Q: What does MACE-MPA-0 (machine-learned potential) give for tetragonal In<sub>2</sub>Al<sub>2</sub>SbAs<sub>3</sub> in P-4m2 (uniaxial strain ∥ [001]: +0.75%)?
A: The lowest optical-branch frequency at the BZ center (negative for an imaginary mode) is 42.32 1/cm.

Task: estimate the PBEsol result for rhombohedral LaCoH<sub>6</sub> in R-3m (-1% biaxial strain parallel to (0001)).
Answer: static dielectric constant 27.2